DFT results

## AgAu<sub>3</sub>Sn [Cm, #8]
MACE-MPA-0 (machine-learned potential) results
formation energy: -0.1 eV per atom

## CaTiN<sub>2</sub> [R-3m, #166], on the lattice of CaHfN2
HSE06 results
calculated smallest direct gap: 2.082 eV